Simulation summary

We ran DFT-r2SCAN on hydrogen interstitial in a-InGaZnO4 (defect charge -1, H bridging Zn and In at 1.62 and 1.90 Å respectively, H to nearest O 2.70 Å) (remark: a learned potential made the glass; this method's wavenumbers just missed their lab check) and found that its wavenumber of the stiffest harmonic H mode is 1737 cm-1 and its net atomic charge of H from Bader analysis is -0.44 e.